mBEEF gives a thin (100)-oriented layer of YInGaN₃ (thickness ≈ 11 Å, indices referred to the ordered cell, P substituted for the outermost N) a conduction band minimum below the vacuum level of 5.60 eV. HSE06+D3 gives a 2D form of TaSe₂H (R3m) (2L) a conduction band minimum below the vacuum level of 3.50 eV. PBEsol predicts that the (010) surface of NaMoO3F (P21/m) (7.4 Å film) has a conduction band minimum below the vacuum level of 4.90 eV. BLYP predicts that a thin (001)-oriented layer of CsNaZnS₂ (around 8 Å in thickness, indices relative to the ordered structure's axes) has a conduction band minimum below the vacuum level of 1.59 eV. HSEsol gives the (010) facet of Y₂S₂Se (Immm) (d_slab = 10.7 Å) a conduction band minimum below the vacuum level of 3.51 eV. r²SCAN+D3(BJ) gives a 2D form of Sn₂S₃Te (C2/m) (2L) a conduction band minimum below the vacuum level of 5.30 eV. r2SCAN gives the (010) facet of Ga₃NAsSb (Cm) (d_slab = 3.8 Å) a conduction band minimum below the vacuum level of 3.56 eV. rVV10 predicts that a 2D form of Zr₃S₂Se₄ (C2/m) (2L) has a conduction band minimum below the vacuum level of 5.33 eV. mBEEF predicts that the (11-20) facet of Ga₃AlP₃Sb (R3m) (d_slab = 9.9 Å) has a conduction band minimum below the vacuum level of 4.34 eV. HISS gives the (001) facet of CaCO₃ (calcium carbonate) (P-1) (d_slab = 18.7 Å) a conduction band minimum below the vacuum level of 0.79 eV. BEEF-vdW gives the (110) surface of NaBH4 (P42/nmc) (9.0 Å film) a conduction band minimum below the vacuum level of 1.59 eV. LAK gives a 2D form of PbAt₂ (R-3m) (1-layer slab) a conduction band minimum below the vacuum level of 3.68 eV. HSE06 gives the (010) facet of Pb₃CdSSe₃ (Cm) (d_slab = 8.4 Å) a conduction band minimum below the vacuum level of 3.04 eV. r²SCAN+D3(BJ) predicts that a 2D form of SiTe (silicon monotelluride) (Cmc2₁) (1-layer slab) has a conduction band minimum below the vacuum level of 3.85 eV. TASK gives the (010) facet of MgSbSe₂Br (C2/m) (d_slab = 7.9 Å) a conduction band minimum below the vacuum level of 3.49 eV. HSE06+D3(BJ) gives a 2D form of Bi₂Sb₃GaTe₉ (Cm) (2L) (remark: doubtful: this k-mesh is coarse for a metal) a conduction band minimum below the vacuum level of 4.70 eV.